crystal; symmetry; case; functional; average outward movement of the atoms coordinating the defect site [angstrom]; largest atomic shift in the host crystal [angstrom]
Rb2Hf2O5; No. 123; neutral vacancy on the hafnium sublattice (VHf), periodic cell with 36 atoms; GGA-PBEsol; 0.199; 0.452
InGaCuO4; No. 160; neutral vacancy on the gallium sublattice (VGa), periodic cell with 28 atoms; GGA-PBE; 0.190; 0.302
TaNb2N3; No. 187; neutral niobium-on-tantalum antisite defect (NbTa), periodic cell with 24 atoms; r²SCAN; 0.013; 0.014
Cd5Se4Te; No. 8; neutral vacancy on the selenium sublattice (VSe) (site 4 of 4), periodic cell with 30 atoms; GGA-PBE; -0.275; 0.907
Li2ClI; No. 166; neutral vacancy on the iodine sublattice (VI), periodic cell with 28 atoms; GGA-PBE; -0.397; 0.399
Hf3ZrC2N2; No. 6; neutral vacancy on the nitrogen sublattice (VN) (next to 5 Hf and 1 Zr), periodic cell with 32 atoms; GGA-PBEsol; 0.062; 0.069
Al2PSb; No. 115; neutral vacancy on the aluminum sublattice (VAl), periodic cell with 32 atoms; GGA-PBEsol; -0.265; 0.530
WMoO6; No. 85; neutral molybdenum-on-tungsten antisite defect (MoW), periodic cell with 32 atoms; r²SCAN; -0.008; 0.017
VTaNbC3; P3m1; neutral Nb vacancy, 24-atom cell; r²SCAN; 0.020; 0.148
Al2O3; No. 148; neutral vacancy on the aluminum sublattice (VAl) (site 2 of 3), periodic cell with 40 atoms; r²SCAN; 0.112; 0.316
C15 Mg2La; Fd-3m; neutral La vacancy, 24-atom cell; r²SCAN; 0.005; 0.057
Li2BrI; No. 156; neutral vacancy on the lithium sublattice (VLi) (next to 3 Br and 1 I), periodic cell with 36 atoms; GGA-PBEsol; 0.069; 0.151
MoWS2Te2; No. 187; neutral vacancy on the tellurium sublattice (VTe), -0.75% biaxial strain in the (0001) plane of the ordered structure, 24-atom supercell; PBE+D3(BJ); -0.090; 0.126
InGa2AlO6; R3; neutral Ga-on-Al antisite, 40-atom cell; GGA-PBE; 0.061; 0.073
In2GaP3; No. 44; neutral indium-on-gallium antisite defect (InGa), periodic cell with 30 atoms; r²SCAN; 0.146; 0.154
Mg5CdO6; No. 12; neutral vacancy on the oxygen sublattice (VO) (next to 2 Cd and 4 Mg), periodic cell with 24 atoms; GGA-PBEsol; -0.026; 0.288